Calculated properties

At the r²SCAN level, Sc$_{2}$TeSe in R-3m, #166 shows a resistivity from phonons at 300 K (in the basal plane) of 55.70 μΩ cm, a resistivity from phonons at 300 K (along c) of 189.6 μΩ cm, an electron-phonon coupling constant λ of 0.488 and an electrons' mean free path at 300 K of 3.488 nm.

According to r²SCAN, LaTiAs in P4/nmm, #129 has a resistivity from phonons at 300 K (in the basal plane) of 34.73 μΩ cm, a resistivity from phonons at 300 K (along c) of 80.40 μΩ cm, an electron-phonon coupling constant λ of 0.272 and an electrons' mean free path at 300 K of 5.476 nm.

At the GGA-PBEsol level, YAl$_{2}$Ge$_{2}$ in P-3m1, #164 shows a resistivity from phonons at 300 K (in the basal plane) of 11.42 μΩ cm, a resistivity from phonons at 300 K (along c) of 93.23 μΩ cm, an electron-phonon coupling constant λ of 0.285 and an electrons' mean free path at 300 K of 11.17 nm.

At the r²SCAN level, WAl5 in R-3c shows a resistivity from phonons at 300 K (in the basal plane) of 18.36 μΩ cm, a resistivity from phonons at 300 K (along c) of 20.56 μΩ cm, an electron-phonon coupling constant λ of 0.285 and an electrons' mean free path at 300 K of 11.97 nm.

According to r²SCAN, LuCo$_{3}$B$_{2}$ in P6/mmm, #191 has a resistivity from phonons at 300 K (in the basal plane) of 59.63 μΩ cm, a resistivity from phonons at 300 K (along c) of 6.564 μΩ cm, an electron-phonon coupling constant λ of 0.308 and an electrons' mean free path at 300 K of 7.144 nm.

At the r²SCAN level, MoN in P6$_{3}$/mmc, #194 (under 3 GPa) shows a resistivity from phonons at 300 K (in the basal plane) of 12.90 μΩ cm, a resistivity from phonons at 300 K (along c) of 53.95 μΩ cm, an electron-phonon coupling constant λ of 0.712 and an electrons' mean free path at 300 K of 4.827 nm.

According to r²SCAN, BaRuIrGe$_{2}$ in I-4m2, #119 has a resistivity from phonons at 300 K (in the basal plane) of 34.66 μΩ cm, a resistivity from phonons at 300 K (along c) of 15.31 μΩ cm, an electron-phonon coupling constant λ of 0.257 and an electrons' mean free path at 300 K of 9.399 nm.

According to GGA-PBEsol, Ta$_{2}$HfB$_{6}$ in P6/mmm, #191 (lattice parameters set to Ta$_{2}$NbB$_{6}$ values) has a resistivity from phonons at 300 K (in the basal plane) of 6.616 μΩ cm, a resistivity from phonons at 300 K (along c) of 6.349 μΩ cm, an electron-phonon coupling constant λ of 0.435 and an electrons' mean free path at 300 K of 13.04 nm.

According to r²SCAN, Sr$_{2}$AuAl$_{7}$ in P-4m2, #115 has a resistivity from phonons at 300 K (in the basal plane) of 13.66 μΩ cm, a resistivity from phonons at 300 K (along c) of 101.9 μΩ cm, an electron-phonon coupling constant λ of 0.254 and an electrons' mean free path at 300 K of 12.56 nm.

According to r²SCAN, LaCo$_{2}$GeSi in I4mm, #107 has a resistivity from phonons at 300 K (in the basal plane) of 28.87 μΩ cm, a resistivity from phonons at 300 K (along c) of 11.91 μΩ cm, an electron-phonon coupling constant λ of 0.239 and an electrons' mean free path at 300 K of 8.179 nm.

At the r²SCAN level, ScHfP$_{2}$ in P4/mmm, #123 shows a resistivity from phonons at 300 K (in the basal plane) of 18.21 μΩ cm, a resistivity from phonons at 300 K (along c) of 14.46 μΩ cm, an electron-phonon coupling constant λ of 0.373 and an electrons' mean free path at 300 K of 8.434 nm.

According to r²SCAN, Sc$_{3}$CuRh$_{2}$Ga$_{3}$ in P-62m, #189 has a resistivity from phonons at 300 K (in the basal plane) of 58.05 μΩ cm, a resistivity from phonons at 300 K (along c) of 19.29 μΩ cm, an electron-phonon coupling constant λ of 0.497 and an electrons' mean free path at 300 K of 5.163 nm.